First-principles data

crystal & symmetry & system & theory & remark & result \\
\hline
non-crystalline In$_2$O$_3$ & - & In atom (bonded to 5 O; 3.91 Å from the defect) at interstitial H (charge -1; as H on metal; nearest metals In at 2.0 Å, In at 2.1 Å, In at 2.4 Å, In at 2.8 Å and In at 3.3 Å) & r²SCAN & such values missed their lab check, which had only other elements; a learned potential made the glass; usually not the lowest form at this charge & ¹¹⁵In NMR quadrupolar coupling parameter C_Q -307 MHz; EFG asymmetry parameter η 0.38 \\
trigonal Cu$_2$Al$_3$ & P$\bar{3}$m1, no. 164 & oxygen at an interstitial site complexed with an aluminum monovacancy, Al(2d) vacancy & r²SCAN & only metastable, as the same atoms are lower as a pair & relaxation volume V$_{rel}$ calculated with a supercell of 180 lattice sites 1.8 Å³; shortest defect–Al distance 1.85 Å; separation between the O defect and the vacancy center 2.08 Å; Bader net charge of the oxygen atom forming the defect -1.76 e \\
amorphous oxide with a metal composition of In:Ga:Zn = 2:3:1 & - & O atom (bonded to 2 Ga and 1 Zn; 2.99 Å from the defect) at an O vacancy holding one H (charge +1; as H on metal; the missing O was bonded to 3 In; nearest metals In at 2.0 Å, In at 2.1 Å, In at 2.4 Å, Ga at 3.1 Å and Zn at 3.3 Å) & r²SCAN & not checked against measurements; a learned potential made the glass; without the cell's charged background, about 0.2 eV higher per unit of positive charge; with the core hole its sign may differ & initial-state O 1s core-level binding energy shift relative to the O average in the defect-free film -0.52 eV; O 1s binding energy shift without final-state effects, relative to the same atom in the absence of the defect -0.01 eV \\
La-doped polar orthorhombic HfO$_2$ (Pca2₁) with La on 6.25% of cation sites and charge-compensating vacancies on 1.56% of O sites & - & coherent with the (001) plane of the polar phase at -1% biaxial strain, in its own most stable orientation, one SQS supercell (Hf$_{30}$La$_2$O$_{63}$) & r²SCAN & not checked against measurements & total energy relative to the ferroelectric orthorhombic (Pca2_1) film 0.0 meV per formula unit \\